First-principles data

* Zr2AgAuZn2 in P-6m2, at 5 GPa: PET-MAD-S 1.6 (machine-learned potential) lowest zone-centre optic mode frequency (negative when imaginary) 79.03 cm-1
* TiAlSe in P4/nmm, on the lattice of ZrAlSe: DFT (PBEsol) lowest zone-centre optic mode frequency (negative when imaginary) 63.21 cm-1